DFT results

ZnWO4(010)/MgF2(100) stack; r²SCAN+rVV10; work of separation: 0.441 J/m²; shortest distance across: 2.05 Å; interface dipole: -0.682 eV
MoO3(100)/orthorhombic perovskite BaTiO3(010) stack; r²SCAN+rVV10; work of separation: 0.326 J/m²; shortest distance across: 2.79 Å; interface dipole: 0.404 eV
Al(110)/ZrGe(110) stack, coincidence cell 3; r²SCAN+rVV10; work of separation: 2.05 J/m²; shortest distance across: 2.56 Å; contact potential: 0.367 eV
MnPt(110)/cubic ZnS(110) stack; r²SCAN+rVV10 (remark: this method failed a lab check: work of separation); work of separation: 1.44 J/m²
Na3OCl(100)/SrSe(100) stack; r²SCAN+rVV10; work of separation: 1.42 J/m²; shortest distance across: 2.40 Å; interface dipole: -0.509 eV
I4/mmm Tb2O2Te(103) on F-43m InP(110); r²SCAN+rVV10; work of separation: 0.877 J/m²; shortest distance across: 2.28 Å; interface dipole: -0.994 eV
Fm-3m MgSe(100) on Fm-3m PbSe(100); r²SCAN+rVV10; work of separation: 0.382 J/m²; shortest distance across: 2.97 Å; interface dipole: -0.0729 eV
SiO2(110) (I-42d)/ZnO(10-10) stack; r²SCAN+rVV10; work of separation: 0.777 J/m²; shortest distance across: 1.65 Å; interface dipole: 0.451 eV
rock-salt NbN(100)/cubic TaN(100) stack; r²SCAN+rVV10; work of separation: 3.50 J/m²; shortest distance across: 2.20 Å; contact potential: 0.133 eV
NbSi2(10-10)/CoAl(110) stack; r²SCAN+rVV10; work of separation: 4.06 J/m²; shortest distance across: 2.17 Å; contact potential: -0.611 eV
SiC2N4(110)/Sb2S3(100) stack; r²SCAN+rVV10; work of separation: 0.354 J/m²; shortest distance across: 2.10 Å; interface dipole: 0.0229 eV
P42/mnm FeGa3(001) on Pa-3 RuTe2(100); r²SCAN+rVV10; work of separation: 1.85 J/m²; shortest distance across: 2.38 Å; interface dipole: -0.473 eV
Ag(111) on BaWO4(101) (scheelite structure); r²SCAN+rVV10 (remark: this method failed a lab check: a work of adhesion's change between two substrates); work of separation: 0.430 J/m²; work of adhesion (at most twice the metal's surface energy): 0.430 J/m²; contact angle: 131 degrees
cubic ZnS(110)/Tb2O2Te(101) stack; r²SCAN+rVV10; work of separation: 0.713 J/m²; shortest distance across: 2.00 Å; interface dipole: 2.14 eV
R-3m BaTiF6(10-10) on I41/a CaMoO4(001); r²SCAN+rVV10; work of separation: 0.595 J/m²; shortest distance across: 2.34 Å; interface dipole: -0.275 eV
P63/mmc PtSn(10-11) on P63/mmc PdTe(10-11), fit 3; r²SCAN+rVV10; work of separation: 1.84 J/m²; shortest distance across: 2.56 Å; contact potential: 0.117 eV